Pt5Se9Te (P1), neutral vacancy on the selenium sublattice (V_Se) (site 2 of 9), 30-atom cell, from the pure elements; DFT-LDA (remark: doubtful: it includes the strain energy of another functional's geometry); defect formation enthalpy ΔHf: 2.46 eV
MgCu2GeSe4 (I-42m), neutral Cu vacancy, 32-atom cell, from the pure elements; vdW-DF-cx (remark: doubtful: it includes the strain energy of another functional's geometry); defect formation enthalpy ΔHf: 0.00 eV
Hg2Zn2SeTe3 (P3m1), neutral vacancy on the mercury sublattice (V_Hg) (next to 1 Se and 3 Te), 32-atom cell, from the pure elements; PET-OMat-S+D3(BJ) (machine-learned potential); defect formation enthalpy ΔHf: 0.88 eV
MgTaRuCo (F-43m), neutral ruthenium-on-magnesium antisite (Ru_Mg), 32-atom cell, from the pure elements; r²SCAN (remark: doubtful: it includes the strain energy of another functional's geometry); defect formation enthalpy ΔHf: 1.40 eV